{"formula": "Y2Sc2AlInN6", "sg": "P2/m", "xc": "WC", "remark": "doubtful: it includes the strain energy of another functional's geometry", "mixing enthalpy with respect to P2/m YScInN3 and P2/m YScAlN3 [meV/atom]": 52.79}